Computed values

bare molybdenum(110), reaction aniline → C6H6N* + H* (by C-H scission), 1.12 nm² cell, gas at 10 Pa
functional: transition-state theory on r2SCAN+rVV10
remark: this method missed its lab check on sticking probabilities; with estimated vibrations
log10 of the prefactor of the reaction from the adsorbed state in s⁻¹ (250 °C): 13.4
log10 of the rate constant of the reaction from the adsorbed state in s⁻¹ (250 °C): 5.7

Ru(C2H5)(CO)2(ads) → Ru(C2H5)(CO)(ads) + CO(ads) on Ru(10-15)
functional: r2SCAN+rVV10//rev-vdW-DF2
remark: the same calculation in rev-vdW-DF2 missed its lab check
activation barrier from the adsorbed reactant: 0.08 eV

gas-phase reaction Nb(NMe2)5 + H2 → NbH(NMe2)4 + HNMe2
functional: transition-state theory on r2SCAN-D4//PBE0-D3(BJ)
remark: not checked against measurements
log10 of the rate per molecule in s⁻¹ under 100 Pa of the co-reactant (200 °C): -5.6
log10 of the rate per molecule in s⁻¹ under 100 Pa of the co-reactant (300 °C): -4.0
log10 of the rate per molecule in s⁻¹ under 100 Pa of the co-reactant (400 °C): -2.8

Au adatom on free-standing graphene with a F-passivated six-atom pore (one ring missing), one F on each of the 6 rim atoms
functional: HSE06+rVV10 on r2SCAN+rVV10 geometries
remark: the same calculation in r2SCAN+rVV10 missed its lab check; a lower state that displaces an atom of the sheet isn't counted
binding energy (at its deepest site, against the free atom, positive if bound): 0.26 eV
energy relative to an adatom on the pristine sheet (at its deepest site): 0.04 eV

AsH3 adsorbed on α-cristobalite SiO2(101) with 4.9 Si-CH3 per nm², coverage 0.61 per nm², intact
functional: rev-vdW-DF2//r2SCAN+rVV10
remark: not checked against measurements
adsorption energy (negative if bound): -0.17 eV

bare r-GeO2(110) (rutile phase), surface O atom (bonded to 3 Ge; 2.4 Å below the surface's top heavy atom; one of 6 alike)
functional: r2SCAN+rVV10
shortest bond length O-Ge: 1.84 Å
longest bond length O-Ge: 1.99 Å

bare tungsten(110), reaction Hf(OiPr)4 → C12H27HfO4* + H* (by C-H scission; Hf(OiPr)4 = tetraisopropoxohafnium), 1.48 nm² cell, gas at 10 Pa
functional: transition-state theory on optB88-vdW//r2SCAN+rVV10
remark: r2SCAN+rVV10 missed its lab check on sticking probabilities; with estimated vibrations
Arrhenius activation energy of the reaction from the adsorbed state (250 °C): 0.58 eV
log10 of the rate constant of the reaction from the adsorbed state in s⁻¹ (250 °C): 7.1
log10 of the reverse rate constant in s⁻¹ (250 °C): 2.6
log10 of the reaction probability per collision (250 °C): 0.0

non-crystalline Si3N4 functionalized with NH2 at 4.3 groups/nm² and NH at 4.3 groups/nm², Cl atom (bonded to Ta; accepting an H bond from N; one of 5 alike) of intact adsorbed TaCl5, coverage 0.86 per nm²
functional: PBEsol ΔSCF on r2SCAN+rVV10 geometries
remark: its lab check passed, but had no case like this; one small patch, and a learned potential made the glass; the surface is metastable, as it has a lower form; a bond of the surface opens
core-level Cl 2p3/2 binding energy (from the vacuum level of the adsorbate-free surface, calibrated to one measured line): 202.60 eV